formula	space group	case	method	result
MoSiC2	P6_3mc	-	DFT-PBEsol	density of states within about 0.2 eV of the Fermi level 0.350 states/eV per atom
MgZnGe2O6	R3	at the lattice parameters of MgZnSn2O6	DFT-PBEsol	bulk modulus 26 GPa